Computed values

Si, Zn(Si), charge -1, spin 1/2, about Cs symmetry, nucleus: Si with 3 Si at 2.33 to 2.36 Å and 1 Zn at 2.36 Å, 3.87 Å from the atom with the most spin, mean of 2 alike by PBEsol on HSE06 geometries → Voronoi spin population of the atom 0.034 electrons